First-principles data

- rhombohedral In3Ga2P4Sb (R3m, #160), -0.8% biaxial strain parallel to (0001): r2SCAN strain energy 1.402 meV per atom, average in-plane stress (σxx + σyy)/2 (tensile > 0) -1.127 GPa
- Sc2InAlN4 (Cmmm), -3% biaxial strain in the (100) plane: r2SCAN strain energy 32.07 meV per atom, average in-plane stress (σxx + σyy)/2 (tensile > 0) -15.88 GPa
- CuAlSe2 (P42/m), +2.25% biaxial strain in the (001) plane: MACE-MPA-0 (machine-learned potential) strain energy 1.392 meV per atom, average in-plane stress (σxx + σyy)/2 (tensile > 0) 0.322 GPa
- cubic AgSn2 (Fm-3m, #225), +1.6% biaxial strain parallel to (111): r2SCAN+SOC (remark: doubtful) strain energy -0.920 meV per atom
- trigonal In2NP (P3m1, #156), +0.75% biaxial strain parallel to (0001): HSEsol strain energy 1.235 meV per atom, average in-plane stress (σxx + σyy)/2 (tensile > 0) 1.319 GPa
- rhombohedral Pd3Si2 (R-3m, #166), +1.2% biaxial strain parallel to (0001): TM (remark: doubtful) strain energy 3.410 meV per atom
- scheelite-type barium molybdate, -0.75% biaxial strain parallel to (001): vdW-DF strain energy 0.601 meV per atom, average in-plane stress (σxx + σyy)/2 (tensile > 0) -0.726 GPa
- rhombohedral Mg2GaBiO6 (R3, #146), -1.5% biaxial strain parallel to (10-10): mBEEF strain energy 4.594 meV per atom, average in-plane stress (σxx + σyy)/2 (tensile > 0) -4.647 GPa
- t-lanthanum niobate, [001] axis strained uniaxially by +3%: r2SCAN+SOC strain energy 4.969 meV per atom, σ_uniaxial (tensile > 0) 3.699 GPa
- trigonal In2Ga2As3Sb (P3m1, #156), [1-100] axis strained uniaxially by -0.8%: PET-OMAD-S (machine-learned potential) strain energy 0.312 meV per atom, σ_uniaxial (tensile > 0) -0.465 GPa
- tetragonal GeSi4C4Sn (I-4, #82), [001] axis strained uniaxially by -0.75%: r2SCAN strain energy 0.552 meV per atom, σ_uniaxial (tensile > 0) -1.786 GPa
- tetragonal AgAlSnS4 (I-4, #82), +1.6% biaxial strain parallel to (001): PBEsol strain energy 1.147 meV per atom, average in-plane stress (σxx + σyy)/2 (tensile > 0) 0.491 GPa